Simulation summary

- titanium trichloride in C2/m: GGA-PBE net magnetic moment μ 0.25 Bohr magnetons per atom
- FrLaS2 in R-3m: r2SCAN+rVV10 net magnetic moment μ 0.00 Bohr magnetons per atom
- AlBiO3 in Cm: optB86b-vdW net magnetic moment μ 0.00 Bohr magnetons per atom
- Na3(BF4)I2 in I-42m: GGA-PBE net magnetic moment μ 0.00 Bohr magnetons per atom
- Hg3Mg5 in P63/mcm: GGA-PBE net magnetic moment μ 0.00 Bohr magnetons per atom
- ZnS2O7 in P1: HSE06 net magnetic moment μ 0.00 Bohr magnetons per atom
- As2CoO6V in P4122: r2SCAN+U net magnetic moment μ 0.00 Bohr magnetons per atom
- HgO2Pb in C2/c: r²SCAN net magnetic moment μ 0.00 Bohr magnetons per atom
- NpNi4Si in Cmmm: r²SCAN (remark: the magnetic order is undecided) net magnetic moment μ 0.57 Bohr magnetons per atom
- CsCdSb in Cmcm: HSEsol net magnetic moment μ 0.00 Bohr magnetons per atom
- PtTe2Y2 in P-3m1: GGA-PBE net magnetic moment μ 0.00 Bohr magnetons per atom
- Al2Si4TiZr2 in Cmcm: GGA-PBE net magnetic moment μ 0.00 Bohr magnetons per atom
- AsHfO7V in R3: r²SCAN net magnetic moment μ 0.00 Bohr magnetons per atom
- Cs2FeCrS4 in C2: r2SCAN+rVV10 (remark: the magnetic order is undecided) net magnetic moment μ 0.00 Bohr magnetons per atom
- F6HfNaRb in P4/nmm: r²SCAN net magnetic moment μ 0.00 Bohr magnetons per atom
- As2Si4Sr in Cmmm: r²SCAN net magnetic moment μ 0.00 Bohr magnetons per atom
- AcSbTe in P4/nmm: r²SCAN net magnetic moment μ 0.00 Bohr magnetons per atom
- AgBiCdO4 in P2/m: r2SCAN+rVV10 net magnetic moment μ 0.00 Bohr magnetons per atom
- CoCs2F6Rb in Fm-3m: r2SCAN+U net magnetic moment μ 0.00 Bohr magnetons per atom
- ytterbium trihydride in Fm-3m: r²SCAN net magnetic moment μ 0.00 Bohr magnetons per atom
- BeB3O5F in P1: GGA-PBE net magnetic moment μ 0.00 Bohr magnetons per atom
- CdCl2-type zinc bromide: r²SCAN net magnetic moment μ 0.00 Bohr magnetons per atom
- Lu2CoRuO6 in P21/m: r2SCAN+U net magnetic moment μ 0.00 Bohr magnetons per atom
- Ga3Mn5Ni in C2/m: r²SCAN net magnetic moment μ 1.63 Bohr magnetons per atom